Simulation summary

PET-OMat-S (machine-learned potential) predicts that Cr3NiAl4 (P4/mmm) has a second-order elastic constant C44 of 109.2 GPa, a Poisson's ratio (Voigt–Reuss–Hill average) of 0.253, a vL (polycrystal) of 6.582 km/s, a vt (polycrystal) of 3.787 km/s and a θD from elastic constants of 527.2 K. PET-OMAD-S (machine-learned potential) gives Mg₃Al₂S₆ (magnesium aluminum sulfide) (No. 146) a second-order elastic constant C44 of 17.40 GPa, a Poisson's ratio (Voigt–Reuss–Hill average) of 0.298, a vL (polycrystal) of 5.413 km/s, a vt (polycrystal) of 2.902 km/s and a θD from elastic constants of 340.7 K.